Simulation summary

r2SCAN+rVV10 run on a free-standing (100) film of 2 cation layers cut from polar orthorhombic (Pca21) ZrO2, polar axis c, with 2 × (O replaced by 2 F) on each face per 26 Å² cell (remark: not checked against measurements) finished: average cation–F bond length for surface F coordinated to 1 cation = 1.90 angstrom, average Bader charge q(F) at surface sites with 1 nearest-neighbour cation = -0.66 e, ⟨dM–F⟩ for surface μ_2-F = 2.11 angstrom, average Bader charge of 2-fold coordinated surface F = -0.74 e, ⟨dM–O⟩ for surface μ_3-O = 2.12 angstrom, average Bader charge of 3-fold coordinated surface O = -1.33 e